Simulation summary

| Crystal | Space group | System | Theory | Energy of formation [eV/atom] | expt. |
|---|---|---|---|---|---|
| GaTeI | P3m1 | - | r²SCAN+rVV10 | -0.47 | - |
| LaCoGe | P4/nmm | no spin | PBE | -0.59 | - |
| tetragonal O6 Pb1 Ru2 Sr1 | I4/mmm, no. 139 | - | r2SCAN | -1.58 | - |
| orthorhombic lead hydroxide | Cmc21, no. 36 | - | r²SCAN+rVV10 | -1.08 | Pb(OH)2 (phase not stated): formation enthalpy = -515.9 kJ/mol (298 K) |
| rhombohedral Dy1 Li3 S3 | R-3, no. 148 | - | r2SCAN | -1.84 | - |
| tetragonal B2 C2 Gd1 | P4/mbm, no. 127 | - | r2SCAN | -0.51 | - |
| ThNiSn | F-43m | - | PBE | -0.69 | - |
| trigonal As1 Gd2 Na1 S2 | P-3m1, no. 164 | - | PBE | -1.74 | - |
| hexagonal Fe1 H3 Zr2 | P63/mmc, no. 194 | - | r2SCAN | 0.30 | - |
| B3O4F | Cmc21 | no spin | r²SCAN+rVV10 | -2.62 | - |
| trigonal Fe1 O7 Sc1 Zn4 | P3m1, no. 156 | - | r²SCAN+U | -2.12 | - |
| cubic In1 Li1 Mg2 | Fm-3m, no. 225 | - | r2SCAN | -0.20 | - |
| Nb4Rh5As5 | I-4 | - | r2SCAN | -0.65 | - |
| tetragonal Ag1 In2 Li1 Te4 | I-4, no. 82 | - | r2SCAN | -0.58 | - |
| tetragonal Cl1 Hf1 Si1 | P4/nmm, no. 129 | - | r²SCAN+rVV10 | -1.00 | - |
| tetragonal B1 N4 Ni1 Sc4 | P4/nmm, no. 129 | - | PBE | -1.57 | - |